First-principles data

Compound; Space group; Case; Theory; Result
ScFe4Si2; Pnnm; (010) surface; r2SCAN; surface energy 2.2 J/m2
hexagonal HfNbP; P-62m, hexagonal; -; r2SCAN; net magnetic moment 0.0 μB/atom
tetragonal BaAgGa6; P4/mmm, tetragonal; -; isotropic Eliashberg theory in r2SCAN; superconducting temperature by isotropic Eliashberg theory 1.3 K
As3Se2; R-3m; -; optB86b-vdW; formation energy 0.1 eV/atom